Simulation summary

We ran a mean-field microkinetic model on optB88-vdW//rev-vdW-DF2 (worse than guessing on published processes) on thermal ALD of Ir on Ir(211) from Ir(acac)3, then O2, then H2 (doses: 10 Pa for 2 s then 100 Pa for 10 s then 100 Pa for 10 s, with 5 s purges, acac: acetylacetonate) (remark: this model missed its lab check; every site acts as a step edge in the model; the model has no sink for the precursor's carbon, so any that stays limits growth; self-limited growth) and found that its net growth per cycle (GPC) of Ir at 200 °C is 0.77 atoms/nm² and its net growth per cycle (GPC) of Ir at 300 °C is 0.89 atoms/nm².